{"formula": "monoclinic ZrO2", "sg": "No. 14", "case": "diffusion of Zr-site Sn via Zr vacancies, path: the lowest for long-range travel along one line, charge -4", "xc": "DFT (PBEsol)", "remark": "a rival form or path lies close; not checked against measurements", "ΔP_min, lowest principal value of the transition-state elastic dipole tensor less the orientational average of the ground-state one (P > 0 for expansion) [eV]": -13.1, "intermediate principal value of the saddle-point elastic dipole tensor relative to the orientation-averaged ground state (positive = expansive) [eV]": 0.2, "largest principal value of the saddle-point elastic dipole tensor relative to the orientationally averaged ground-state dipole tensor (positive for lattice expansion) [eV]": 5.2}
{"formula": "zinc-blende GaAs", "sg": "F-43m", "case": "H migration by the interstitial mechanism, path: the lowest for long-range travel, charge +1", "xc": "HSE06 hybrid DFT", "remark": "the same calculation in r2SCAN missed its lab check", "ΔP_min, lowest principal value of the transition-state elastic dipole tensor less the orientational average of the ground-state one (P > 0 for expansion) [eV]": -5.9, "intermediate principal value of the saddle-point elastic dipole tensor relative to the orientation-averaged ground state (positive = expansive) [eV]": -1.5, "largest principal value of the saddle-point elastic dipole tensor relative to the orientationally averaged ground-state dipole tensor (positive for lattice expansion) [eV]": -1.5}
{"formula": "rhombohedral LaAlO3", "case": "B interstitial migration, path: the lowest for long-range travel within one plane, charge +3", "xc": "HSE06 hybrid DFT", "remark": "rough, as the host's stress is far from linear; a rival form or path lies close; depends on the cell's size; not checked against measurements", "ΔP_min, lowest principal value of the transition-state elastic dipole tensor less the orientational average of the ground-state one (P > 0 for expansion) [eV]": -14.0, "intermediate principal value of the saddle-point elastic dipole tensor relative to the orientation-averaged ground state (positive = expansive) [eV]": 4.1, "largest principal value of the saddle-point elastic dipole tensor relative to the orientationally averaged ground-state dipole tensor (positive for lattice expansion) [eV]": 25.6}
{"formula": "zinc-blende SiGe", "sg": "F-43m", "case": "B migration by the interstitial mechanism, an ordered alloy, path: the lowest for long-range travel, charge +1", "xc": "r2SCAN meta-GGA", "remark": "a rival form or path lies close; not checked against measurements", "ΔP_min, lowest principal value of the transition-state elastic dipole tensor less the orientational average of the ground-state one (P > 0 for expansion) [eV]": -9.9, "intermediate principal value of the saddle-point elastic dipole tensor relative to the orientation-averaged ground state (positive = expansive) [eV]": -7.7, "largest principal value of the saddle-point elastic dipole tensor relative to the orientationally averaged ground-state dipole tensor (positive for lattice expansion) [eV]": 10.0}